First-principles data

[RPBE//rev-vdW-DF2] reaction Ru(Me-amd)2* → Ru(CH3NC(CH2)NCH3)(Me-amd)* + H* on Ru(10-11), Me-amd: N,N'-dimethylacetamidinate: activation barrier from the adsorbed reactant = 0.34 eV
[r2SCAN+rVV10//rev-vdW-DF2] the reaction CH3O* → CH3* + O* on Si-terminated hexagonal MoSi2(10-11) (remark: the same calculation in rev-vdW-DF2 missed its lab check): activation barrier from the adsorbed reactant = 1.84 eV
[optB88-vdW//rev-vdW-DF2] the reaction CHNH* → CNH* + H* on Si-terminated CoSi2(111) (remark: the same calculation in rev-vdW-DF2 missed its lab check; the barrier may be too low, as DFT didn't follow the whole path): activation barrier from the adsorbed reactant = 1.30 eV
[RPBE//rev-vdW-DF2] loss of one H atom from adsorbed CH3CNHCH3 to the Ir(111) surface, leaving CH3CNHCH2* and H*: activation barrier from the adsorbed reactant = 0.89 eV
[rev-vdW-DF2] the reaction cyclo[CH(CH2CH3)CH2CH2CH2CH2]* → cyclo[C(CH2CH3)CH2CH2CH2CH2]* + H* on Al/Ni-terminated NiAl(110) (remark: this method missed its lab check; the barrier may be too low, as DFT didn't follow the whole path): activation barrier from the adsorbed reactant = 1.51 eV, energy of the transition state relative to the gas-phase reactant = 0.96 eV
[optB88-vdW//rev-vdW-DF2] elementary step Si2Cl6* → SiCl2SiCl3* + Cl* over the silicon-terminated (021) facet of C49-phase TiSi2 (axis convention a < c < b) (remark: the same calculation in rev-vdW-DF2 missed its lab check): activation barrier from the adsorbed reactant = 0.50 eV, energy of the transition state relative to the gas-phase reactant = -0.14 eV
[RPBE//rev-vdW-DF2] COH* → OH* + C* on Al-terminated γ-TiAl(110): activation barrier from the adsorbed reactant = 0.06 eV
[optB88-vdW//rev-vdW-DF2] loss of one O atom from adsorbed MoOCl3 to the Mo(110) surface, leaving MoCl3* and O* (remark: the same calculation in rev-vdW-DF2 missed its lab check; it probably has a faster way to split; further bonds break past the saddle): activation barrier from the adsorbed reactant = 0.53 eV, energy of the transition state relative to the gas-phase reactant = -4.75 eV
[RPBE//rev-vdW-DF2] decomposition of HCOOH* to HCOO* + H* over Rh(111) in the presence of coadsorbed cyclopentadienyl (Cp) at 1.9 nm⁻², 1.57 nm² cell (remark: an adsorbed state may be short-lived): activation barrier from the adsorbed reactant = 0.27 eV
[RPBE//rev-vdW-DF2] TiBr3(ads) → TiBr2(ads) + Br(ads) on TiSi(210) (Si termination, b < c < a setting): activation barrier from the adsorbed reactant = 0.53 eV
[RPBE//rev-vdW-DF2] reaction tmeda* → CH3N(CH2)CH2CH2N(CH3)CH3* + H* on Ni/Si-terminated NiSi(111), tmeda: tetramethylethylenediamine: activation barrier from the adsorbed reactant = 1.22 eV, energy of the transition state relative to the gas-phase reactant = 1.30 eV
[r2SCAN+rVV10//rev-vdW-DF2] formation of CHCHCHCC* and C* from CCHCHCHCC* on the Mo/N-terminated (001) facet of β-phase Mo2N (remark: the same calculation in rev-vdW-DF2 missed its lab check): activation barrier from the adsorbed reactant = 0.82 eV